Computed values

r2SCAN, intrinsic part, bands filled at 300 K predicts that pyrite-type PtSb2 has a r2SCAN spin Hall conductivity with spin polarization parallel to the spin current of 3 ħ/e S/cm and a r2SCAN SHC of -1 ħ/e S/cm.
r2SCAN, intrinsic part, bands filled at 300 K predicts that Y3Rh2Cu [P-3m1] has a r2SCAN spin Hall conductivity with spin polarization parallel to the spin current of 43 ħ/e S/cm and a r2SCAN SHC of 213 ħ/e S/cm.
r2SCAN, intrinsic part, bands filled at 300 K predicts that HfScSi2 [Amm2] has a r2SCAN spin Hall conductivity with spin polarization parallel to the spin current of 349 ħ/e S/cm and a r2SCAN SHC of -260 ħ/e S/cm.
r2SCAN, intrinsic part, bands filled at 300 K gives PdTe2 [P-3m1] a r2SCAN spin Hall conductivity with spin polarization parallel to the spin current of 228 ħ/e S/cm and a r2SCAN SHC of 34 ħ/e S/cm.
r2SCAN, intrinsic part, bands filled at 300 K predicts that Ti3ON [R3c] has a r2SCAN spin Hall conductivity with spin polarization parallel to the spin current of 37 ħ/e S/cm and a r2SCAN SHC of -66 ħ/e S/cm.
r2SCAN, intrinsic part, bands filled at 300 K gives Ta5TiC6 [C2/m] a r2SCAN spin Hall conductivity with spin polarization parallel to the spin current of 87 ħ/e S/cm and a r2SCAN SHC of -253 ħ/e S/cm.
r2SCAN, intrinsic part, bands filled at 300 K predicts that Cu4ThLi [F-43m] has a r2SCAN spin Hall conductivity with spin polarization parallel to the spin current of 0 ħ/e S/cm and a r2SCAN SHC of 273 ħ/e S/cm.
r2SCAN, intrinsic part, bands filled at 300 K gives Ta4C3 [R3m] a r2SCAN spin Hall conductivity with spin polarization parallel to the spin current of 240 ħ/e S/cm and a r2SCAN SHC of -329 ħ/e S/cm.
r2SCAN, intrinsic part, bands filled at 300 K predicts that IrO2 [P4_2/mnm] has a r2SCAN spin Hall conductivity with spin polarization parallel to the spin current of 124 ħ/e S/cm and a r2SCAN SHC of -110 ħ/e S/cm.
r2SCAN, intrinsic part, bands filled at 300 K gives epsilon-TaN [P-62m] a r2SCAN spin Hall conductivity with spin polarization parallel to the spin current of 29 ħ/e S/cm and a r2SCAN SHC of -172 ħ/e S/cm.
r2SCAN, intrinsic part, bands filled at 300 K gives Th3OsPt2 [Pnma] a r2SCAN spin Hall conductivity with spin polarization parallel to the spin current of 170 ħ/e S/cm and a r2SCAN SHC of 507 ħ/e S/cm.
r2SCAN, intrinsic part, bands filled at 300 K gives W7Ta [P4/mmm] a r2SCAN spin Hall conductivity with spin polarization parallel to the spin current of 38 ħ/e S/cm and a r2SCAN SHC of -849 ħ/e S/cm.
r2SCAN, intrinsic part, bands filled at 300 K gives NbTe5 [Cmcm] a r2SCAN spin Hall conductivity with spin polarization parallel to the spin current of 127 ħ/e S/cm and a r2SCAN SHC of 179 ħ/e S/cm.
r2SCAN, intrinsic part, bands filled at 300 K gives Ta3TiB4 [Pmm2] a r2SCAN spin Hall conductivity with spin polarization parallel to the spin current of 239 ħ/e S/cm and a r2SCAN SHC of -775 ħ/e S/cm.
r2SCAN, intrinsic part, bands filled at 300 K gives Nb2AlC MAX phase [P63/mmc] a r2SCAN spin Hall conductivity with spin polarization parallel to the spin current of 34 ħ/e S/cm and a r2SCAN SHC of -120 ħ/e S/cm.
r2SCAN, intrinsic part, bands filled at 300 K gives Hf2MoGe2 [P4/mbm] a r2SCAN spin Hall conductivity with spin polarization parallel to the spin current of 81 ħ/e S/cm and a r2SCAN SHC of -697 ħ/e S/cm.
r2SCAN, intrinsic part, bands filled at 300 K predicts that NiAs-type IrSb has a r2SCAN spin Hall conductivity with spin polarization parallel to the spin current of 549 ħ/e S/cm and a r2SCAN SHC of 408 ħ/e S/cm.
r2SCAN, intrinsic part, bands filled at 300 K predicts that Bi4As3Se [Pm] has a r2SCAN spin Hall conductivity with spin polarization parallel to the spin current of 143 ħ/e S/cm and a r2SCAN SHC of 286 ħ/e S/cm.
r2SCAN, intrinsic part, bands filled at 300 K predicts that Hf4CuSi4 [C2/m] has a r2SCAN spin Hall conductivity with spin polarization parallel to the spin current of 49 ħ/e S/cm and a r2SCAN SHC of -455 ħ/e S/cm.
r2SCAN, intrinsic part, bands filled at 300 K gives ZrSi2-type HfSi2 a r2SCAN spin Hall conductivity with spin polarization parallel to the spin current of 82 ħ/e S/cm and a r2SCAN SHC of -328 ħ/e S/cm.
r2SCAN, intrinsic part, bands filled at 300 K gives PbHf3N [Cmcm] a r2SCAN spin Hall conductivity with spin polarization parallel to the spin current of 169 ħ/e S/cm and a r2SCAN SHC of -661 ħ/e S/cm.
r2SCAN, intrinsic part, bands filled at 300 K predicts that A15 SnMo3 [Pm-3n] has a r2SCAN spin Hall conductivity with spin polarization parallel to the spin current of 0 ħ/e S/cm and a r2SCAN SHC of -218 ħ/e S/cm.
r2SCAN, intrinsic part, bands filled at 300 K gives GaHf3C [Cmcm] a r2SCAN spin Hall conductivity with spin polarization parallel to the spin current of 59 ħ/e S/cm and a r2SCAN SHC of -136 ħ/e S/cm.
r2SCAN, intrinsic part, bands filled at 300 K gives Sb3Te2S8 [C2/m] a r2SCAN spin Hall conductivity with spin polarization parallel to the spin current of 107 ħ/e S/cm and a r2SCAN SHC of 56 ħ/e S/cm.